Formula, Symmetry, Functional, ΔH_f [eV per atom]
Ba4InI2Br, No. 10, r2SCAN+rVV10, -1.4
Mn2AuN, No. 194, r2SCAN meta-GGA, -0.5
TlAu(IO3)4, No. 5, r2SCAN meta-GGA, -0.3
ZrAsSe, No. 71, r2SCAN meta-GGA, -1.3
EuCuBi, No. 194, r2SCAN+rVV10, -0.6
LaMn3Ge2, No. 194, r2SCAN meta-GGA, -0.5
Ba(NH3)2Se2, No. 2, r2SCAN+rVV10, -0.7
ZrSe2, No. 194, r2SCAN+rVV10, -1.5
Tl2VF6, No. 12, r2SCAN+U, -2.6
Mn5Ru3, No. 47, r2SCAN meta-GGA, -0.1
Ca3AgSn3Bi2, No. 189, r2SCAN+rVV10, -0.6
Pd8In2P, No. 123, r2SCAN meta-GGA, -0.6